{"formula": "PdCuNa2K2S4", "sg": "Cm", "xc": "BEEF-vdW", "remark": "doubtful: it includes the strain energy of another functional's geometry", "formation energy from the elements [eV/atom]": -0.83}
{"formula": "LiLa2RuO6", "sg": "P21/c", "xc": "PBEsol", "formation energy from the elements [eV/atom]": -2.56}
{"formula": "Al4GaAsSb4", "sg": "Imm2", "xc": "PBEsol", "formation energy from the elements [eV/atom]": -0.15}
{"formula": "Sn3Pb5", "sg": "P4/mmm", "xc": "AM05", "remark": "doubtful: it includes the strain energy of another functional's geometry", "formation energy from the elements [eV/atom]": 0.01}
{"formula": "PbSnCdMgS4", "sg": "I-4", "xc": "PBEsol", "formation energy from the elements [eV/atom]": -0.57}
{"formula": "ZnHg2S3", "sg": "P-3m1", "xc": "rSCAN", "remark": "doubtful: it includes the strain energy of another functional's geometry", "formation energy from the elements [eV/atom]": -0.28}
{"formula": "NiCuLaGe2", "sg": "I-4m2", "xc": "PBEsol", "formation energy from the elements [eV/atom]": -0.66}
{"formula": "ZnMgSSe", "sg": "R3m", "xc": "PBEsol", "formation energy from the elements [eV/atom]": -1.03}
{"formula": "Nb2MoAl", "sg": "P42/mmc", "xc": "LAK", "remark": "doubtful: it includes the strain energy of another functional's geometry", "formation energy from the elements [eV/atom]": -0.18}
{"formula": "Mo3RuIrPt", "sg": "Amm2", "xc": "PBEsol", "formation energy from the elements [eV/atom]": -0.15}
{"formula": "Hf4PdPtNi2Si4", "sg": "Pm", "xc": "AM05", "remark": "doubtful: it includes the strain energy of another functional's geometry", "formation energy from the elements [eV/atom]": -0.86}
{"formula": "CuCr2S4", "sg": "P2/m", "xc": "SCAN", "remark": "doubtful: it includes the strain energy of another functional's geometry", "formation energy from the elements [eV/atom]": -0.83}